Computed values

Task: estimate the MACE-MPA-0 (machine-learned potential) result for monoclinic Hg2Zn2S2TeSe [Pm, #6].
Answer: alloy formation enthalpy from the P3m1 parent compounds ZnHgSSe and ZnHgSTe 4.029 meV/atom

Task: estimate the DFT-LDA result for trigonal Hg4Zn4S4TeSe3 [P3m1, #156] (remark: doubtful: it includes the strain energy of another functional's geometry).
Answer: alloy formation enthalpy from the P3m1 parent compounds ZnHgSSe and ZnHgSTe 1.179 meV/atom